Computed values

DD-r2SCANH with spin-orbit coupling run on LuHf2TaO8 (space group Fmm2) finished: lowest direct band-to-band transition energy minus band gap in DD-r2SCANH = 0.14 eV
DD-r2SCANH with spin-orbit coupling run on BaCu2SnSe4 (space group Ama2, #40) finished: lowest direct band-to-band transition energy minus band gap in DD-r2SCANH = 0.00 eV
DD-r2SCANH with spin-orbit coupling run on TlB2F7 (space group R-3m) finished: lowest direct band-to-band transition energy minus band gap in DD-r2SCANH = 0.10 eV
DD-r2SCANH with spin-orbit coupling run on AlSbTe (space group R3) finished: lowest direct band-to-band transition energy minus band gap in DD-r2SCANH = 0.34 eV
DD-r2SCANH run on K3Mg2F7 (space group I4/mmm, #139) finished: lowest direct band-to-band transition energy minus band gap in DD-r2SCANH = 0.19 eV
DD-r2SCANH with spin-orbit coupling run on rock salt RbF (space group Fm-3m, #225) finished: lowest direct band-to-band transition energy minus band gap in DD-r2SCANH = 0.12 eV
DD-r2SCANH with spin-orbit coupling run on La2PoI4 (space group C2/m) finished: lowest direct band-to-band transition energy minus band gap in DD-r2SCANH = 0.19 eV
DD-r2SCANH with spin-orbit coupling run on SrMgNiH4 (space group P2_13, #198) finished: lowest direct band-to-band transition energy minus band gap in DD-r2SCANH = 0.09 eV
DD-r2SCANH with spin-orbit coupling run on BiCdS2Br (space group C2/m) finished: lowest direct band-to-band transition energy minus band gap in DD-r2SCANH = 0.01 eV
DD-r2SCANH with spin-orbit coupling run on Ca2YNbO6 (space group R3, #146) finished: lowest direct band-to-band transition energy minus band gap in DD-r2SCANH = 0.07 eV
DD-r2SCANH with spin-orbit coupling run on Cs2NaLuF6 (space group Fm-3m) finished: lowest direct band-to-band transition energy minus band gap in DD-r2SCANH = 0.00 eV
DD-r2SCANH run on wurtzite AlN (space group P63mc) finished: lowest direct band-to-band transition energy minus band gap in DD-r2SCANH = 0.00 eV
DD-r2SCANH with spin-orbit coupling run on SrLuCuS3 (space group Cmcm, #63) finished: lowest direct band-to-band transition energy minus band gap in DD-r2SCANH = 0.24 eV
DD-r2SCANH with spin-orbit coupling run on RbNbF6 (space group R-3, #148) finished: lowest direct band-to-band transition energy minus band gap in DD-r2SCANH = 0.02 eV
DD-r2SCANH with spin-orbit coupling run on CuGeSeI (space group P3m1, #156) finished: lowest direct band-to-band transition energy minus band gap in DD-r2SCANH = 0.02 eV
DD-r2SCANH with spin-orbit coupling run on HfZrSe2S2 (space group P3m1, #156) finished: lowest direct band-to-band transition energy minus band gap in DD-r2SCANH = 0.65 eV
DD-r2SCANH run on Al3B2P4O16(PO4) (space group I-4, #82) finished: lowest direct band-to-band transition energy minus band gap in DD-r2SCANH = 0.00 eV
DD-r2SCANH with spin-orbit coupling run on RbLiBeF4 (space group P3) finished: lowest direct band-to-band transition energy minus band gap in DD-r2SCANH = 0.00 eV
DD-r2SCANH with spin-orbit coupling run on RbBi2IF6 (space group Cmmm, #65) finished: lowest direct band-to-band transition energy minus band gap in DD-r2SCANH = 0.23 eV
DD-r2SCANH with spin-orbit coupling run on RbAlW2O8 (space group P-3m1) finished: lowest direct band-to-band transition energy minus band gap in DD-r2SCANH = 0.00 eV
DD-r2SCANH run on inverse spinel Mg2TiO4 (space group Imma, #74) finished: lowest direct band-to-band transition energy minus band gap in DD-r2SCANH = 0.04 eV
DD-r2SCANH with spin-orbit coupling run on Na3Au2O4F (space group C2/m, #12) finished: lowest direct band-to-band transition energy minus band gap in DD-r2SCANH = 0.38 eV
DD-r2SCANH with spin-orbit coupling run on LuBi(BO3)2 (space group R-3, #148) finished: lowest direct band-to-band transition energy minus band gap in DD-r2SCANH = 0.13 eV
DD-r2SCANH with spin-orbit coupling run on K2ZnI4 (space group P2_1, #4) finished: lowest direct band-to-band transition energy minus band gap in DD-r2SCANH = 0.00 eV